DFT results

r2SCAN predicts that a N interstitial next to Sc on the Al site (N_i–Sc_Al) in wurtzite aluminum nitride (charge -1, Cs symmetry) has a nitrogen–nitrogen bond distance in the defect centre of 1.483 Å and a net μ_spin of 0 μB.
RPBE gives antisite N on the B sublattice next to Mg on the B site (N_B–Mg_B) in h-boron nitride (at the measured lattice, charge +1, C1 symmetry) a nitrogen–nitrogen bond distance (shortest in the defect centre) of 1.282 Å.